Calculated properties

DFT-r2SCAN predicts that a neutral nitrogen monovacancy (site 1 of 2) in Y4ZnN3 [P6_3/mmc, #194] (48-atom host supercell) has an average nearest-neighbor outward relaxation at the defect site of 0.127 Å and a largest displacement magnitude among host-lattice atoms of 0.328 Å.
DFT-HSE06 gives the Sr2AsCl (11-20) surface [R-3m, #166] (6.7 Å thick film) a calculated E_gap of 0.93 eV.
MS-PBEl gives a sheet of PtVMoSe6 a N(E) within ~0.4 eV of EF of 0.397 states/eV per atom.
DFT-PBEsol gives Lu3Ru2Ge3 [Cmcm, #63] a N(E) within ~0.4 eV of EF of 0.470 states/eV per atom.
DFT-PBEsol gives CrFeCo2 [I-4m2, #119] (remark: doubtful) a B0 of 206 GPa.
TM predicts that a neutral Al vacancy in FeAlSi [I4mm] (27-atom cell) has a N(E) within ~0.4 eV of EF of 0.179 states/eV per atom, a spin polarisation in the vicinity of the Fermi level of 77.84 %, a net spin magnetic moment per cell of 6 μ_B and a maximum spin magnetic moment on a single atom of 0.856 μ_B.
DFT-HSE06 gives Fe2CoPtB2 [Fmm2, #42] a N(E) within ~0.2 eV of EF of 0.236 states/eV per atom, a spin polarisation in the vicinity of the Fermi level of -31.73 % and a maximum spin magnetic moment on a single atom of 2.845 μ_B.
DFT-r2SCAN predicts that the MgCd2O3 (010) surface [Cc, #9] (10.4 Å thick film) has an E_surf of 1.15 J/m².